Y replacing Al neighboring C replacing Al in α-Al₂O₃ (C1 geometry, q = +1) was studied in HSE06 at r²SCAN's lattice, where its mean C–O distance (defect C to 3 O neighbours) equals 1.288 angstrom.